First-principles data

At the DD-RSH-CAM level, Asᵢ in bixbyite scandia (remark: a lower state may be missing; an unsure finite-size correction; the host's gap may be too wide; this method missed its lab check) shows a transition level above valence band (+5/+3) of 2.49 eV and a transition level below conduction band (+5/+3) of 4.79 eV.

At the HSE06 hybrid DFT level, an adatom of W on free-standing monolayer WS2 (2H) under 2% biaxial compression (remark: the same atoms are lower as another defect; such sites, shapes and spins missed their lab check) shows a net spin moment (charge +1) of 5 μB and a net spin moment (charge 0) of 6 μB.

According to scalar-relativistic LDA, a neutral N atom interacting with a neutral Ag atom in vacuum (lowest-energy electronic solution found, head-on encounter, energy as E_CM) (remark: not checked against measurements) has a distance of closest approach (at 1 eV) of 1.482 Å, a distance of closest approach (at 3 eV) of 1.405 Å, a distance of closest approach (at 10 eV) of 1.253 Å, a distance of closest approach (at 30 eV) of 1.062 Å, a distance of closest approach (at 100 eV) of 0.831 Å and a distance of closest approach (at 300 eV) of 0.635 Å.

According to r2SCAN on HSE06 geometries, B on Si's site next to C on Si's site in beta-Si3N4 in P63/m (charge 0, spin 1/2, about C1 symmetry, nucleus: N with 2 Si at 1.72 Å, with the most spin) (remark: in a test radical the isotropic part was over 25% off the all-electron value) has an isotropic ¹⁴N hyperfine coupling a of 46.7 MHz and an axial ¹⁴N hyperfine coupling b (A∥ = a + 2b) of 36.6 MHz.

According to PW6B95-D3(BJ)//ωB97X-D3(BJ), the vapor-phase conversion of SiBr₄ and SiH₃ into SiBr₃ and SiH₃Br by an abstraction mechanism (remark: the same calculation in ωB97M-V missed its lab check on activation energies) has an activation enthalpy at 298 K (from separated reactants, doublet path) of 18.1 kJ/mol.

At the scalar-relativistic ωB97M-V level, an isolated pair of neutral Sr and Sn atoms (lowest electronic state found, head-on collision, by centre-of-mass energy) (remark: not checked against measurements) shows a distance of closest approach (at 1000 eV) of 0.692 Å and a distance of closest approach (at 3000 eV) of 0.4863 Å.

According to RPBE on rescaled PBEsol geometries, the [011] step on the (100) surface of cubic iridium (Ir) in Fm3̄m (obtained from the unreconstructed stepped (11 1̄ 1) surface with single-layer steps and 14.9 Å terraces) (remark: the same calculation in r2SCAN+rVV10 missed its lab check; not converged with the slab's thickness or the k-mesh) has a step formation energy per period of 142 meV and a step formation energy per length of 51.8 meV/Å.

At the r2SCAN+rVV10//rev-vdW-DF2 level, the elementary step CH₂CHNCH₂* + * → CH₂CNCH₂* + H* on NiSi₂(111) with Si termination (remark: the same calculation in rev-vdW-DF2 missed its lab check) shows an activation barrier from the adsorbed reactant of 1.43 eV and an energy of the transition state relative to the gas-phase reactant of -0.83 eV.

At the ωB97X-D3(BJ) level, gaseous FeCl(CO)3⁺ (quintet, cation of: tricarbonylchloroiron) shows a zero-point energy of 0.629 eV, a lowest harmonic wavenumber of 39 cm-1 and a highest harmonic wavenumber of 2344 cm-1.

At the r2SCAN + a Boltzmann size-effect model level, hexagonal vanadium disilicide (orientation-averaged, single crystal, diffuse surface scattering (p = 0)) (remark: not checked against measurements; its bulk resistivity comes from a calculation that missed its lab check) shows a thin-film resistivity at 295 K (5 nm thick) of 77.0 μΩ cm, a thin-film resistivity at 295 K (10 nm thick) of 67.0 μΩ cm, a thin-film resistivity at 295 K (20 nm thick) of 62.0 μΩ cm and a thin-film resistivity at 295 K (50 nm thick) of 59.1 μΩ cm.

At the r2SCAN-D4//ωB97X-D3(BJ) level, the gas-phase ligand exchange BCl3 + SiH3N(CH3)2 → BCl2N(CH3)2 + SiH3Cl (remark: not checked against measurements) shows a reaction enthalpy at 298 K of -105.9 kJ/mol.

According to r2SCAN+rVV10, a shorted capacitor of polar (Pca21) Hf0.5Zr0.5O2 (001) between W(110) electrodes (8 cation planes thick, ordered alloy, at -1% biaxial strain, bcc W strained to fit the film, abrupt single-domain model, polarization counted from cubic fluorite, planes counted from the interface that the polarization points away from) (remark: not checked against measurements) has a mean cation Bader charge in cation plane 1 of 2.45 e, a mean cation Bader charge in cation plane 2 of 2.67 e, a mean cation Bader charge in cation plane 3 of 2.67 e, a mean cation Bader charge in cation plane 4 of 2.67 e, a mean cation Bader charge in cation plane 5 of 2.67 e and a mean cation Bader charge in cation plane 6 of 2.67 e.

At the r2SCAN meta-GGA level, an H atom (neighbours Ga at 1.69 Å (which has 4 O), Zn at 1.77 Å (3 O); nearest O at 2.62 and 2.69 Å) at an O vacancy holding one H (charge +1; as H on metal; the missing O was bonded to 1 In, 1 Ga and 2 Zn; nearest metals Ga at 1.9 Å, Zn at 2.0 Å, In at 2.3 Å, Zn at 2.6 Å and Ga at 3.5 Å) in amorphous InGaZnO4 of low density (5.53 g/cm³) (remark: such values missed their lab check, which had only other elements; a learned potential made the glass) shows a quadrupole coupling C_Q of ²H of 0.057 MHz and a field-gradient asymmetry η of 0.53.

According to B2GP-PLYP-D3(BJ)//ωB97X-D3(BJ), the gas-phase dissociative electron attachment e⁻ + SiClBrI → SiClI + Br⁻ (remark: not checked against measurements) has a thermochemical threshold energy at 0 K of -0.98 eV.

According to r2SCAN + T-matrix and Boltzmann transport, Znᵢ in 4H-silicon carbide (4H phase, 1 × 10^20 cm^-3 of defects with charge +2, ignoring scattering by free carriers, mean over crystal directions) (remark: this method missed its lab check on dopants that give free carriers; the defect's scattering is probably a little low) has a lattice thermal conductivity at 300 K (free paths limited by boundaries to 20 nm) of 23.2 W/(m K), a lattice thermal conductivity at 300 K (free paths limited by boundaries to 100 nm) of 46.7 W/(m K) and a lattice thermal conductivity at 300 K (free paths limited by boundaries to 1000 nm) of 80.9 W/(m K).

At the scalar-relativistic r2SCAN level, a neutral Ti atom interacting with a neutral Sn atom in vacuum (different orbitals for different spins, lowest state found) shows an expectation value of S² (1.2 Å apart) of 2.15, an expectation value of S² (1.3 Å apart) of 2.14, an expectation value of S² (1.4 Å apart) of 2.08, an expectation value of S² (1.5 Å apart) of 2.06, an expectation value of S² (1.6 Å apart) of 2.07 and an expectation value of S² (1.8 Å apart) of 2.14.

According to r2SCAN ΔSCF on r2SCAN+rVV10 geometries, a Cl atom (in Cl3OW; bonded to W, and to Ni of the surface; one of 2 alike) of reacted WOCl4 (split into Cl3OW (on Ni and Si) and Cl (on Si)) on bare NiSi(010), in the setting Pnma, whose b is the shortest axis (coverage 0.89 per nm²) (remark: its lab check passed, but had no case like this; the thin slab distorts; the surface is metastable, as it has a lower form; other products may be lower) has a core-level Cl 2p3/2 binding energy (from the Fermi level, calibrated to one measured line) of 198.34 eV.

According to LAK on r2SCAN geometries, a Ga atom (neighbours O at 1.76, 1.83, 1.85 and 1.90 Å; nearest metal Ga at 2.97 Å; 4.24 Å from the defect) at an O vacancy (charge +1; the missing O was bonded to 1 In and 2 Ga; nearest metals Ga at 2.1 Å, In at 2.1 Å, Ga at 2.6 Å, Ga at 2.9 Å and Ga at 3.4 Å) in amorphous ternary oxide containing indium and gallium in a mole ratio of 1 to 5 (remark: a learned potential made the glass; it may ionize in a larger cell; this form is never the stable one in HSE06) has a net s spin on the atom (in its PAW sphere) of 0.008 electrons, a net p spin on the atom (in its PAW sphere) of 0.007 electrons and a net d spin on the atom (in its PAW sphere) of 0.001 electrons.

According to HSE06 on r2SCAN geometries, an O atom (bonded to 3 In; 2.07 Å from the defect) at interstitial H (charge +1; as a hydroxyl; nearest metals Zn at 2.3 Å, Zn at 2.5 Å, In at 2.7 Å, Zn at 2.7 Å and In at 2.9 Å) in amorphous ternary oxide containing indium and zinc in a mole ratio of 1 to 1 (remark: such values missed their lab check; a learned potential made the glass; includes a lasting rearrangement of the glass) has a quadrupole coupling C_Q of ¹⁷O of 5.43 MHz.

At the HSE06 on r2SCAN geometries level, an O atom (bonded to 4 Zn at 1.97 to 2.04 Å) in amorphous oxide with a metal composition of In:Ga:Zn = 1:3:6 (defect-free quenched configuration #1) (remark: such values missed their lab check; a learned potential made the glass) shows a quadrupole coupling C_Q of ¹⁷O of 3.86 MHz.

According to ωB97M-V//ωB97X-D3(BJ), the gas-phase addition reaction of WOCl₄ with BH₃ giving WH(BH₂O)Cl₄ has a Eckart tunneling factor at the highest transition state (100 °C) of 1, a Eckart tunneling factor at the highest transition state (200 °C) of 1, a Eckart tunneling factor at the highest transition state (300 °C) of 1 and a Eckart tunneling factor at the highest transition state (400 °C) of 1.

At the r2SCAN meta-GGA level, an In atom (neighbours O at 2.10, 2.16, 2.17, 2.19 and 2.22 Å; nearest metal Zn at 2.94 Å; 4.79 Å from the defect) at an O vacancy (charge +1; the missing O was bonded to 3 In and 1 Ga; nearest metals In at 1.6 Å, Ga at 2.0 Å, In at 2.5 Å, In at 2.7 Å and Zn at 3.3 Å) in amorphous In-Ga-Zn oxide (In:Ga:Zn = 3:2:1) (remark: not checked against measurements; a learned potential made the glass; it may ionize in a larger cell; this method's Ga and In couplings were 30 to 70% too small in two measured radicals; the isotropic part lacks core polarization; this form is never the stable one in HSE06) shows an isotropic ¹¹⁵In hyperfine coupling of 291 MHz, a principal ¹¹⁵In hyperfine value (smallest in size) of 290 MHz, a principal ¹¹⁵In hyperfine value (middle in size) of 291 MHz and a principal ¹¹⁵In hyperfine value (largest in size) of 292 MHz.

According to ωB97M-V/SMD//B3LYP-D4, the intermediate in the aqueous oxidation of the Si-H bond of Si(SiH3)3-H (a cluster model of silicon) by ClO⁻ (3 further explicit waters, etchant at 1 mol/L, multistep oxidation; at this point: adduct) has a Si-H Wiberg bond order (bond to the leaving group) of 0.89, an intrinsic atomic orbital charge on the central Si of 0.32 e, an intrinsic atomic orbital charge on the leaving H of -0.15 e and a Si-O Wiberg bond order (new bond) of 0.33.

According to r2SCAN meta-GGA, Ag_Si in c-silicon (global-minimum configuration found for each charge state) (remark: the spin is unsure) has a lowest principal value of the elastic dipole (positive if it expands the crystal) (charge -1, Fermi level at the valence band top) of -6.6 eV, a middle principal value of the elastic dipole (positive if it expands the crystal) (charge -1, Fermi level at the valence band top) of 6.3 eV and a highest principal value of the elastic dipole (positive if it expands the crystal) (charge -1, Fermi level at the valence band top) of 6.3 eV.

At the transition-state theory on optB88-vdW//r2SCAN+rVV10 level, MoO2Cl2 adsorbed on a full inhibitor layer of acetic acid (bound by AcOH + OH* → C2H3O2* + H2O; 4.1 per nm²), less one molecule per cell, on a-TiO₂ (4.1 OH/nm²) (1.46 nm² periodic slab model) (remark: not checked against measurements; one patch of a glass that a learned potential made; with estimated vibrations) shows a Arrhenius activation energy of molecular desorption (400 °C) of 0.97 eV, a log10 of the rate constant of molecular desorption in s⁻¹ (250 °C) of 8.5, a log10 of the rate constant of molecular desorption in s⁻¹ (400 °C) of 10.6 and a log10 of the rate constant of molecular desorption in s⁻¹ (550 °C) of 11.9.

According to r2SCAN+SOC, ScAu2 in I4/mmm (r2SCAN structure) has a product ρλ of resistivity and mean free path (constant mean free path, along a) of 15.5 ×10⁻¹⁶ Ω m², a product ρλ of resistivity and mean free path (constant mean free path, along c) of 19.4 ×10⁻¹⁶ Ω m² and a product ρλ of resistivity and mean free path (constant mean free path, from the conductivity's mean over directions) of 16.6 ×10⁻¹⁶ Ω m².

According to RPBE//r2SCAN+rVV10, the etch step (*Ge)2(*GeH)GeF + HF(g) + H2O(g) → (*Ge)2GeF2 + *GeH2 + H2O(g) (HF breaking the Ge-Ge dimer bond, with H2O as the proton's relay) on Ge(100)-(2×1), with one H on each dimer atom (1.28 nm² cell) (remark: not checked against measurements) has a co-adsorption energy of both molecules before reaction (negative if bound) of -0.40 eV, a reaction energy (from the separated reactants to the separated products) of -0.17 eV, a reaction energy (from the separated reactants to the adsorbed products, before desorption) of -0.16 eV and a desorption energy of the gaseous product of 0.00 eV.

At the PBEsol + Kubo-Greenwood level, a random distribution of interstitial oxygen in cubic rhodium aluminide (RhAl) in Pm3̄m (concentration of 6.1 per 100 host sites, no thermal vibrations, isotropic average) (remark: not checked against measurements) shows a residual resistivity of 185 μΩ cm and a residual resistivity per defect concentration of 30 μΩ cm per % of sites.

At the ωB97M-V/SMD//B3LYP-D4 level, the aqueous reaction of H₂O₂ with GeH(GeH₃)F-GeH₃ (a model cluster for germanium) that oxidizes the Ge–Ge bond (stepwise oxidation mechanism, 3 additional explicit waters, etchant concentration 1 mol/L) (remark: this method missed its lab check; in ωB97M-V/SMD it lies below a neighboring minimum, so is no barrier from that side) shows a Gibbs energy of the first transition state relative to the separated reactants (Ge-O forms and 2 H transfers, 25 °C) of 69.3 kJ/mol.

According to HSE06 hybrid DFT, interstitial-type H defect near the boundary of non-crystalline HfO₂ on non-crystalline SiO₂ (depth of 5.5 Å in amorphous HfO₂ from interface 2, 1 O neighbor(s) in charge state +2, 3 Hf neighbor(s) in charge state -1, E_F = E_VBM of a-HfO₂, referenced to molecular H₂) (remark: one site in one model; not checked against measurements) has a formation energy (charge +1) of -3.59 eV and a formation energy (charge -1) of 4.39 eV.

At the transition-state theory on optB88-vdW//r2SCAN+rVV10 level, the reaction O-H* + Ru(PhEt)(Et-chd) → O-Ru(PhEt)(Et-chd·H)* (Ru(PhEt)(Et-chd) = (1-ethyl-1,4-cyclohexadiene)(ethylbenzene)ruthenium) at a full inhibitor layer of acetic acid (bound by AcOH + OH* → C2H3O2* + H2O; 3.4 per nm²), less one molecule per cell, on a-SiO₂ (4.1 OH/nm²) (surface cell area 1.45 nm², p = 10 Pa) (remark: not checked against measurements; a spectator ligand has slipped on or left its metal; an unconfirmed saddle; one patch of a glass that a learned potential made; the slab has a lower form; with estimated vibrations) shows a log10 of the reverse rate constant in s⁻¹ (250 °C) of 6.6.

At the HSE06 hybrid DFT level, La_Zr in monoclinic zirconium dioxide (charge +2, spin 3/2, about C1 symmetry, nucleus: O with 2 Zr at 2.06 to 2.24 Å, 1 O at 2.31 Å and 1 La at 2.37 Å, 6.0 Å from the atom with the most spin, mean of 2 alike) (remark: a lower, rearranged state exists) shows a principal ¹⁷O hyperfine value (smallest in size) of 6.78 MHz, a principal ¹⁷O hyperfine value (middle in size) of 7.10 MHz, a principal ¹⁷O hyperfine value (largest in size) of -74.4 MHz and a core-polarization part of the isotropic ¹⁷O hyperfine coupling of 23.3 MHz.